When a complex of a P-on-Si substitution and an O vacancy in quartz (silica) (P3$_2$21) (charge 0, spin 1/2, about C1 symmetry, nucleus: O with 2 Si at 1.61 to 1.64 Å, 1.64 Å from the atom with the most spin, the higher in isotropic coupling's size of 2 such) is calculated with DD-PBE0 on HSE06 geometries, the isotropic ¹⁷O hyperfine coupling a is -50.1 MHz, the axial ¹⁷O hyperfine coupling b (A∥ = a + 2b) is -12.7 MHz, the quadrupole coupling eQVzz/h of ¹⁷O is -4.71 MHz and the net spin on the atom (in its Voronoi cell) is 0.075 electrons.
We ran r²SCAN on HSE06 geometries on a N-on-O substitution in theta-alumina (C2/m) (charge 0, spin 1/2, on the O site with 3 Al at a mean 1.79 Å, about Cs symmetry, nucleus: O with 3 Al at 1.76 to 1.88 Å, 2.9 Å from the atom with the most spin) (remark: in a test radical the isotropic part was over 25% off the all-electron value) and found that its isotropic ¹⁷O hyperfine coupling a is -4.58 MHz and its axial ¹⁷O hyperfine coupling b (A∥ = a + 2b) is -4.25 MHz.
We ran DD-PBE0 on HSE06 geometries on a complex of a Hf vacancy and an O vacancy in HfZrO$_4$ (HZO) (Pc) (polar orthorhombic phase, Hf and Zr in alternate (001) planes, charge -3, spin 1/2, on the O site with 2 Hf and 1 Zr at a mean 2.11 Å, about C1 symmetry, nucleus: O with 2 Hf at 2.05 to 2.25 Å and 2 Zr at 2.15 to 2.27 Å, 5.44 Å from the atom with the most spin) and found that its isotropic ¹⁷O hyperfine coupling a is -11.9 MHz, its axial ¹⁷O hyperfine coupling b (A∥ = a + 2b) is -1.52 MHz, its quadrupole coupling eQVzz/h of ¹⁷O is -1.11 MHz and its net spin on the atom (in its Voronoi cell) is 0.011 electrons.
We ran DD-PBE0 on HSE06 geometries on a vacancy of Hf in HfSiO4 (I41/amd) (charge +1, spin 1/2, about C1 symmetry, nucleus: O with 1 Si at 1.63 Å and 2 Hf at 2.12 to 2.33 Å, 2.68 Å from the atom with the most spin) (remark: the state is in doubt) and found that its isotropic ¹⁷O hyperfine coupling a is -9.48 MHz, its axial ¹⁷O hyperfine coupling b (A∥ = a + 2b) is -7.24 MHz, its quadrupole coupling eQVzz/h of ¹⁷O is 2.99 MHz and its net spin on the atom (in its Voronoi cell) is 0.038 electrons.
We ran r²SCAN on HSE06 geometries on a Sn-on-Zr substitution in monoclinic zirconia (charge +1, spin 1/2, about C1 symmetry, nucleus: O with 1 Sn at 2.17 Å and 2 Zr at 2.22 to 2.27 Å, with the most spin) (remark: in a test radical the isotropic part was over 25% off the all-electron value) and found that its isotropic ¹⁷O hyperfine coupling a is -77.3 MHz and its axial ¹⁷O hyperfine coupling b (A∥ = a + 2b) is -98.0 MHz.
When a P-on-O substitution in monoclinic hafnium oxide (charge +2, spin 1/2, on the O site with 3 Hf at a mean 2.08 Å, about C1 symmetry, nucleus: O with 4 Hf at 2.12 to 2.28 Å, 2.77 Å from the atom with the most spin) is calculated with r²SCAN on HSE06 geometries (remark: this charge is never the stable one; in a test radical the isotropic part was over 25% off the all-electron value), the isotropic ¹⁷O hyperfine coupling a is -19.9 MHz and the axial ¹⁷O hyperfine coupling b (A∥ = a + 2b) is -5.79 MHz.
When a complex of a F-on-O substitution and a Zn vacancy in ZnO (zinc oxide) (charge 0, spin 1/2, about C1 symmetry, nucleus: O with 4 Zn at 1.96 to 1.99 Å, 3.02 Å from the atom with the most spin) is calculated with HSE06, the isotropic ¹⁷O hyperfine coupling a is -3.53 MHz, the axial ¹⁷O hyperfine coupling b (A∥ = a + 2b) is -5.43 MHz, the quadrupole coupling eQVzz/h of ¹⁷O is -0.51 MHz, the field-gradient asymmetry η is 0.36, the net spin on the atom (in its Voronoi cell) is 0.029 electrons and the net s spin on the atom (in its PAW sphere) is 0.001 electrons.
When a complex of an O vacancy and an O vacancy in MgO (magnesium oxide) (charge +1, spin 1/2, about D2h symmetry, nucleus: O with 6 Mg at 2.09 to 2.13 Å, 2.09 Å from the atom with the most spin, mean of 2 alike) is calculated with PBEsol on HSE06 geometries, the isotropic ¹⁷O hyperfine coupling a is -9.61 MHz, the axial ¹⁷O hyperfine coupling b (A∥ = a + 2b) is -2.20 MHz, the quadrupole coupling eQVzz/h of ¹⁷O is -0.41 MHz and the net spin on the atom (in its Voronoi cell) is 0.015 electrons.
When a complex of a Mg-on-In substitution and an In vacancy in bixbyite indium oxide (Ia$\bar{3}$) (charge -1, spin 1/2, on the In site with 6 O at a mean 2.18 Å and the In site with 6 O at a mean 2.19 Å, about C1 symmetry, nucleus: O with 1 O at 1.31 Å and 2 In at 2.42 to 2.49 Å, 1.31 Å from the atom with the most spin) is calculated with PBEsol on HSE06 geometries, the isotropic ¹⁷O hyperfine coupling a is -23.4 MHz, the axial ¹⁷O hyperfine coupling b (A∥ = a + 2b) is -72.1 MHz, the quadrupole coupling eQVzz/h of ¹⁷O is -13.3 MHz and the net spin on the atom (in its Voronoi cell) is 0.428 electrons.
When a complex of an interstitial H atom and an interstitial H atom in sinoite (disilicon dinitride oxide) (charge +1, spin 1/2, about C1 symmetry, nucleus: O with 2 Si at 1.62 to 1.63 Å, 2.42 Å from the atom with the most spin) is calculated with DD-PBE0 on HSE06 geometries (remark: this charge is never the stable one), the isotropic ¹⁷O hyperfine coupling a is -16.6 MHz, the axial ¹⁷O hyperfine coupling b (A∥ = a + 2b) is -4.00 MHz, the quadrupole coupling eQVzz/h of ¹⁷O is -5.34 MHz and the net spin on the atom (in its Voronoi cell) is 0.021 electrons.
When Fe on Ga's site in InGaZnO4 (P2/m) (Ga and Zn ordered in rows, charge +1, spin 2, about Cs symmetry, nucleus: O with 1 Fe at 1.81 Å and 3 In at 2.33 to 2.34 Å, 1.81 Å from the atom with the most spin) is calculated with r²SCAN on HSE06 geometries (remark: in a test radical the isotropic part was over 25% off the all-electron value), the isotropic ¹⁷O hyperfine coupling a is -5.58 MHz and the axial ¹⁷O hyperfine coupling b (A∥ = a + 2b) is 4.80 MHz.
When Mg on Ga's site in β-Ga2O3 (C2/m) (charge 0, spin 1/2, on the Ga site with 6 O at a mean 2.00 Å, about C1 symmetry, nucleus: O with 2 Ga at 1.92 to 2.09 Å and 1 Mg at 2.15 Å, with the most spin) is calculated with HSE06, the isotropic ¹⁷O hyperfine coupling a is -52.1 MHz, the axial ¹⁷O hyperfine coupling b (A∥ = a + 2b) is -129 MHz, the quadrupole coupling eQVzz/h of ¹⁷O is -14.0 MHz, the field-gradient asymmetry η is 0.41, the net spin on the atom (in its Voronoi cell) is 0.876 electrons and the net s spin on the atom (in its PAW sphere) is 0.013 electrons.